First-principles data

At the HSE level, GeO4Zn2 (space group R-3) shows a theoretical E_g of 4.07 eV. In the lab, GeO4Zn2 (R-3) shows a band gap of 4.6 eV (willemite).
At the HSE level, H5K (space group Imm2) shows a theoretical E_g of 4.06 eV.
According to r2SCAN+rVV10, KTlCdBr6 (space group P312) has a theoretical E_g of 1.94 eV.
At the HSE level, Br4I2PaRb2 (space group I4/mmm) shows a theoretical E_g of 3.32 eV.
At the r²SCAN level, Pt3Rh13 (space group Amm2) shows a theoretical E_g of 0.00 eV.
At the HSE level, Ba2PdCmO6 (space group Fm-3m) shows a theoretical E_g of 0.00 eV.
According to HSE, CrCs2Se3 (space group Cmcm) has a theoretical E_g of 0.00 eV.
According to r2SCAN+rVV10, N9Sb (space group P-1) has a theoretical E_g of 2.63 eV.
At the HSE level, Ge2In2Sr3 (space group Immm) shows a theoretical E_g of 0.00 eV.
According to HSE, K2LiNaO2 (space group Ibam) has a theoretical E_g of 4.27 eV.
At the r²SCAN level, Au3RbTl4 (space group P4/mmm) shows a theoretical E_g of 0.00 eV.
At the HSE level, C4H10N2O10Zn (space group C2/c) shows a theoretical E_g of 5.46 eV.
According to r2SCAN+U, BiCa2CrO6 (space group P21/m) has a theoretical E_g of 0.83 eV.
According to HSE, Ca5Mg19Si12 (space group P-62m) has a theoretical E_g of 0.00 eV.
According to HSE, S3Ti2 (space group P-31c) has a theoretical E_g of 0.00 eV.
According to HSE, KC6OF5·2H2O (space group C2/c) has a theoretical E_g of 3.74 eV.